Calculated properties

r2SCAN-D4//ωB97X-D3(BJ) predicts that the gas-phase ligand exchange Ti(CH3)Cl3 + AlH(CH3)2 → TiHCl3 + Al(CH3)3 (remark: not checked against measurements) has a transition-state enthalpy at 298 K (relative to the separated reactants, singlet path, step 1 of 2) of -9.5 kJ/mol. r2SCAN-D4//ωB97X-D3(BJ) predicts that the gas-phase ligand exchange MoO2(acac)2 + BH3 → MoH(O)2(acac) + BH2OC(CH3)(CHC(CH3)(O)) (acac: acetylacetonate) (remark: not checked against measurements) has a transition-state enthalpy at 298 K (relative to the separated reactants, singlet path, step 2 of 2) of 3.1 kJ/mol. ωB97M-V//ωB97X-D3(BJ) gives the gas-phase ligand exchange Ru(CH3)Cp(CO)2 + Zn(C2H5)2 → Ru(C2H5)Cp(CO)2 + Zn(C2H5)(CH3) (remark: not checked against measurements; DFT didn't confirm the whole path; a lower saddle may exist; part of the path wasn't followed, so the barrier may be higher) a transition-state enthalpy at 298 K (relative to the separated reactants, singlet path) of 168.3 kJ/mol. r2SCAN-D4//ωB97X-D3(BJ) gives the gas-phase ligand exchange TaCp(CO)4 + AlH3 → TaH(CO)4 + AlH2Cp (remark: not checked against measurements) a transition-state enthalpy at 298 K (relative to the separated reactants, singlet path, step 1 of 2) of 56.8 kJ/mol. r2SCAN-D4//ωB97X-D3(BJ) gives the metathesis reaction SnH2Cl2 + AlH3 → SnH3Cl + AlH2Cl in the gas phase (remark: not checked against measurements; part of the path wasn't followed, so the barrier may be higher) a transition-state enthalpy at 298 K (relative to the separated reactants, singlet path) of -63.0 kJ/mol. r2SCAN-D4//ωB97X-D3(BJ) gives the gas-phase addition MoOCl3 + BCl3 → Mo(BCl2O)Cl4 (remark: not checked against measurements) a transition-state enthalpy at 298 K (relative to the separated reactants, doublet path, step 2 of 2) of -27.1 kJ/mol.